Within r²SCAN, Cu2PbO2 (space group C2/c, #15) is found to have a modulus of rigidity of 20 GPa and a Young's modulus (Y) of 53 GPa. Within r²SCAN, Mn2La2O3Se2 (space group I4/mmm, #139) is found to have a formation energy per atom of -2.5 eV atom⁻¹. CuRb2Br6 (space group C2/c, #15) was studied in r²SCAN, where its maximum magnetic moment on an individual atom equals 0.49 Bohr magnetons, its Js equals 0.00 T and its energy of the lowest non-ferromagnetic order relative to the ferromagnetic state equals -2 meV per magnetic atom. Within HSE06, LiSi2N3 (space group Cmc21, #36) is found to have a cell volume per atom of 10 A^3/atom. Lu3S4 (space group Pm-3m, #221) was studied in GGA-PBE, where its modulus of rigidity equals 53.1 GPa and its Young's modulus (Y) equals 132 GPa. AlLiO2 (space group P41212, #92) was studied in r²SCAN, where its computed direct gap Eg^dir equals 5.50 eV. Experiment gives VO2 (phase not stated) a band gap of 0.67 eV (semiconducting state, below transition). paramontroseite VO2 (space group Pnma, #62) (double counting: following, kelvin: 300) was studied in PBEsol+DMFT at 300 K, paramagnetic, where its DMFT gap in the paramagnetic phase equals 0.0 eV, its effective mass enhancement from dynamical mean-field theory equals 2.4, its DMFT Sommerfeld coefficient Cel/T per formula unit equals 31.4 mJ/(mol K²), its largest screened local moment along one axis from paramagnetic DMFT equals 0.6 Bohr magnetons and its largest equal-time local moment along one axis in DMFT equals 1.59 Bohr magnetons. Within r2SCAN+U, Mn2O5S (space group I41/amd, #141) is found to have a magnetization M of 0.0 Bohr magnetons per atom. Within r2SCAN+U, VMnKO4 (space group Cmcm, #63) is found to have a formation energy per atom of -2.3 eV atom⁻¹. Mn7O8 (space group I-4) was studied in r2SCAN+U, where its volumetric mass density equals 4.36 g/cc and its decomposition energy ΔEd (compound minus competing phases) equals 184 meV per atom. AuCuS (space group Cmme, #67) was studied in HSE06+D3, where its cell volume per atom equals 17 A^3/atom. Mn3NiCuO8 (space group R3m, #160) was studied in r2SCAN+U, where its formation energy per atom equals -1.5 eV atom⁻¹. Experiment gives HfGeSe (P4/nmm) a density of 9.8 g/cm³ (tetragonal, X-ray density from lattice parameters). Within r²SCAN, HfGeSe (space group P4/nmm, #129) is found to have a volumetric mass density of 9.70 g/cc, a decomposition energy ΔEd (compound minus competing phases) of -28 meV per atom, a cohesive energy per atom of 5.30 eV atom⁻¹ and a Fermi-level density of states of 0.11 per eV per atom. Within r2SCAN+U, MnSr2SbO6 (space group C2/m, #12) is found to have a maximum magnetic moment on an individual atom of 3.35 Bohr magnetons, a Js of 0.37 T and an energy of the lowest non-ferromagnetic order relative to the ferromagnetic state of 4 meV per magnetic atom. CsGeI3 (space group R3m) was studied in r2SCAN+rVV10, where its average sound velocity vm equals 1.53 km s⁻¹, its longitudinal sound velocity along the fastest direction equals 2.60 km s⁻¹, its minimum sound velocity over all directions equals 1.25 km s⁻¹, its polycrystalline acoustic impedance equals 11.0 MRayl and its amorphous limit of the lattice thermal conductivity at room temperature from the Cahill model equals 0.23 W m⁻¹ K⁻¹. In experiments on BiBaO3 (orthorhombic), the density is 7.88 g/cm³. rhombohedral BiBaO3 (space group R-3, #148) was studied in r²SCAN, where its volumetric mass density equals 7.90 g/cc and its cohesive energy per atom equals 4.56 eV atom⁻¹. K2HgSnAs2 (space group Ibam) was studied in HSEsol, where its formation energy per atom equals -0.3 eV atom⁻¹. Hf2LaNaO6 (space group Imm2, #44) was studied in r2SCAN+rVV10, where its cell volume per atom equals 13 A^3/atom. MnBiTe2I (space group C2/m, #12) was studied in r2SCAN+rVV10, where its cell volume per atom equals 32 A^3/atom. Within r²SCAN, LiBF4 (space group P3121, #152) is found to have a computed direct gap Eg^dir of 9.45 eV. BeOs4Ta2Si (space group P4/mmm, #123) was studied in r²SCAN, where its volumetric mass density equals 17.00 g/cc, its decomposition energy ΔEd (compound minus competing phases) equals -40 meV per atom, its cohesive energy per atom equals 7.51 eV atom⁻¹ and its Fermi-level density of states equals 0.04 per eV per atom. TlCs2F5 (space group C2/m, #12) was studied in r²SCAN, where its magnetization M equals 0.0 Bohr magnetons per atom. Within r²SCAN, anti-Ruddlesden–Popper Bi2Ca4O is found to have a K0 of 49 GPa. Within r²SCAN, MnVCs2H6 (space group Fm-3m, #225) is found to have a formation energy per atom of -0.1 eV atom⁻¹. Cs2TeO3 (space group P21/m, #11) was studied in a learned potential, on a structure that the potential relaxed and DFT didn't, where its V_MLIP (MLIP-relaxed geometry, not DFT-relaxed) equals 26.71 A^3/atom, its E_f (MLIP energy and geometry, not DFT-relaxed) equals -1.593 eV atom⁻¹ and its ΔE_MLIP vs. competing phases (MLIP-relaxed, not DFT-relaxed) equals 94 meV per atom. Within r²SCAN, GaAuLi2 (space group F-43m, #216) is found to have a magnetization M of 0.0 Bohr magnetons per atom. KNiSb (space group P63/mmc) was studied in r2SCAN+rVV10, where its cell volume per atom equals 28 A^3/atom. Within r²SCAN, Ni4YAs2 (space group P42/mnm, #136) is found to have a volumetric mass density of 8.10 g/cc, a decomposition energy ΔEd (compound minus competing phases) of 4 meV per atom, a cohesive energy per atom of 4.71 eV atom⁻¹ and a Fermi-level density of states of 0.73 per eV per atom. Within r²SCAN, Cs2Cu3Si3P6 (space group R32) is found to have a formation energy per atom of -0.3 eV atom⁻¹. Sr2Sn (space group Fm-3m) was studied in HSE06 with spin-orbit coupling, where its Eg (HSE06+SOC) equals 0.83 eV and its E_inv (HSE06, negative for inverted bands) equals 0.83 eV. Rb2P3 (space group Fmmm, #69) was studied in GGA-PBE, where its formation energy per atom equals -0.5 eV atom⁻¹. Within GGA-PBE, ZnCuNaTe2 (space group P3m1, #156) is found to have a computed VBM–CBM gap of 0.1 eV.